Calculated properties

Crystal	Case	Theory	Remark	Result
electron-induced heterolytic cleavage SiFClBrI → SiClBrI⁺ + F⁻ in the gas phase	-	r2SCAN-D4//ωB97X-D3(BJ)	not checked against measurements	0 K thermochemical threshold energy 10.55 eV
methylated amorphous SiO2 (a model of SiOCH), with 2.8 Si-CH3 and 1.4 OH per nm²	reaction Mo(MeCp)(CO)2(NO) → Mo(MeCp)(CO)(NO)* + CO (Mo(MeCp)(CO)2(NO) = dicarbonyl(methylcyclopentadienyl)(nitrosyl)molybdenum), 1.45 nm² cell, gas at 10 Pa	transition-state theory on ωB97M-V//r2SCAN+rVV10	r2SCAN+rVV10 missed its lab check on sticking probabilities; from a constrained structure, not a true saddle; one patch of a glass that a learned potential made; the slab may have a lower form; with estimated vibrations	log10(k/s⁻¹) from the adsorbed state at 250 °C -4.1
reaction HCl* → Cl* + H* on Al/Ni-terminated NiAl(110) precovered with 8.5 O per nm²	supercell area of 0.94 nm²	RPBE//rev-vdW-DF2	not checked against measurements; the surface itself rearranges; the layer rearranges into a higher form than its reference, and a lower one may exist	energy change of the surface reaction, each species adsorbed on its own -0.33 eV
D513 Ni2Al3(11-20) under a thin melt-quenched Al2O3 layer	52×10¹⁸ atoms/m² layer, arithmetic mean of 2 samples, lateral supercell area 135 Å²	r2SCAN + Boltzmann transport	this method missed its lab check on pure metals; a learned potential made the layer	diffusivity of surface scattering, 1 - p (0 if perfectly specular) 0.742; dρ/d(1/t) per surface in the thick-film limit, averaged over transport directions 22.56 μΩ cm nm; Δρ·d per surface, thick-film limit, I ∥ [0001] 26.13 μΩ cm nm; Δρ·d per surface, thick-film limit, I ∥ [1-100] 18.98 μΩ cm nm
gaseous V(NH2)⁻	quartet, anion of: amidovanadium	ωB97X-D3(BJ)	-	net atomic charge of vanadium in the Hirshfeld scheme -0.66 e; sum of Hirshfeld atomic charges in the amido ligand -0.34 e; integrated spin density on the V atom (Hirshfeld partitioning) 2.98; Hirshfeld N_α − N_β for the amido ligand 0.02
Ba-substituted perovskite SrTiO3 (4 Ba on Sr sites per 8 formula units)	one quasi-random cell, (110) film at +2% biaxial strain, space group Cc, pseudocubic axes a ≤ b, single domain at 0 K and fixed strain	DFT-PBEsol	the same calculation in r2SCAN+rVV10 missed its lab check; for one orientation of the dopants; the cell is polar, so this may be a frozen ferroelectric's response; omits the quantum motion that keeps real SrTiO3 non-polar	large-signal ε_r (E ⊥ film plane, ±1 MV/cm) 88.8; field-induced polarization perpendicular to the film at 1 MV/cm 7.78 μC/cm2; energy density ∫E dP on charging to 1 MV/cm along the surface normal 4.23 J/cm³
N dangling bond (backed by two Si) with added H near the interface of SiO2 on Si3N4	0.4 Å from interface 1 on the amorphous Si3N4 side	HISS	one site in one model; a lower structure may be missing; not checked against measurements	passivation reaction energy at the midgap Fermi level of amorphous Si3N4, chemical potential set by H2 molecules (negative if exothermic) -1.50 eV
O vacancy next to 2 substitutional N on 2 neighboring O sites, near the interface of amorphous Al2O3 on amorphous InGa3Zn2O8	0.7 Å from interface 1 on the amorphous Al2O3 side	DFT-r2SCAN	one site in one model; the glass itself may hold the carrier; includes a wider rearrangement of the stack; the same calculation in HSE06 missed its lab check	thermodynamic charge-state transition energy (+2/0) measured from the valence band top of amorphous InGa3Zn2O8 1.14 eV
polar orthorhombic (Pca21) HfO2	(111) epitaxial film, -2% biaxial strain, polarization reversal of 32 formula units along the lowest path found without constraints	DFT (LDA)	not checked against measurements	ferroelectric switching barrier 29.1 meV per formula unit
antipolar orthorhombic (Pbca) Hf0.5Zr0.5O2 with Gd on 18.8% of the cation sites and compensating vacancies on 4.69% of the O sites	stress-free, one quasi-random Hf13Zr13Gd6O61 cell	r2SCAN+rVV10	the antipolar phase is strongly distorted; a more distorted form of the stress-free antipolar phase is lower	volume/cation 34.51 Å3
silicon (100) surface in the 2×1 reconstruction with one hydrogen atom bonded to each dimer atom	Cl atom (in Cl2P; bonded to P; one of 2 alike) of reacted PCl3 (split into Cl2P (on Si) and Cl (on Si)), adsorbed at a surface density of 0.85 × 10¹⁴ per cm²	PBEsol ΔSCF on r2SCAN+rVV10 geometries	not checked against measurements; other products may be lower	Cl 2p3/2 core-level shift (CLS) from the line of Cl bound to P in gas-phase PCl3 -2.25 eV
zinc-blende boron nitride	migration of the cobalt interstitial, path: the lowest for long-range travel, charge 0	DFT-r2SCAN	not checked against measurements	E_mig 0.83 eV
third transition state in the aqueous cleavage of the Ga-O bond of Ga(OH)2(H2O)-OSi(OH)3 (a cluster model of a silicate of Ga) by F⁻	3 further explicit waters, etchant at 1 mol/L, a path on which the metal first binds the new group; at this point: Ga-O breaks	B3LYP-D4/C-PCM	-	Ga-O bond distance (bond to the leaving group) 2.635 Å; absolute value of the imaginary frequency 37 1/cm
one H sitting in an O vacancy of amorphous In-Zn oxide having In:Zn = 1:3	mean of the values at the individual sites	HISS	a learned potential made the glass; not checked against measurements; leaves out levels buried in the valence band, so may be too shallow; some of its traps are shallow in r2SCAN, and may ionise in a larger cell	occupied defect-state KS energy minus CBM energy, charge -1 -1.05 eV
Zn impurity at the Σ7 (321)[-111] symmetric tilt grain boundary of face-centered cubic Cu	one impurity atom per 0.96 nm²	DFT-r2SCAN	not checked against measurements	free surface segregation energy E_seg (bulk Cu substitutional reference, as-cleaved solute site, exothermic negative) -0.23 eV
Ge (germanium)	substitutional gold impurity, [defect] = 1×10²⁰ cm⁻³, q = -1, ignoring scattering from mobile carriers	r2SCAN + T-matrix and Boltzmann transport	this method missed its lab check on dopants that give free carriers; rough, as its electronic state depends on the k-points; sensitive to a small gap between the defect's levels	κ_L (300 K, boundary MFP 20 nm) 5.69 W m⁻¹ K⁻¹; κ_L (300 K, boundary MFP 100 nm) 9.36 W m⁻¹ K⁻¹; κ_L (300 K, boundary MFP 1000 nm) 12.8 W m⁻¹ K⁻¹